hybrid DFT (HSE06) gives polar orthorhombic (Pca21) HfO2 with Si on 3.12% of the cation sites and Ce on 3.12% of the cation sites (stress-free, one quasi-random Hf30SiCeO64 cell, single domain, axis 1 the long one and 3 along the polarization as counted from fluorite) (remark: not checked against measurements) an elastic stiffness coefficient c11 (Voigt notation) of 292 GPa, an elastic stiffness coefficient c22 (Voigt notation) of 370 GPa, an elastic stiffness coefficient c33 (Voigt notation) of 395 GPa, an elastic stiffness coefficient c23 (Voigt notation) of 121 GPa, an elastic stiffness coefficient c13 (Voigt notation) of 79 GPa and an elastic stiffness coefficient c12 (Voigt notation) of 96 GPa.
DFT (r2SCAN) gives Ho-doped polar orthorhombic ZrO2 (Pca2₁) with Ho on 18.8% of cation sites and charge-compensating vacancies on 4.69% of O sites (at zero stress, single quasirandom Zr26Ho6O61 supercell without domain walls, tensor axes: 1 long axis, 3 along P (P = 0 in fluorite)) (remark: not checked against measurements; the polar phase is strongly distorted; a more distorted form of the stress-free polar phase is lower) an elastic stiffness coefficient c11 (Voigt notation) of 299 GPa, an elastic stiffness coefficient c22 (Voigt notation) of 372 GPa, an elastic stiffness coefficient c33 (Voigt notation) of 375 GPa, an elastic stiffness coefficient c23 (Voigt notation) of 127 GPa, an elastic stiffness coefficient c13 (Voigt notation) of 96 GPa and an elastic stiffness coefficient c12 (Voigt notation) of 120 GPa.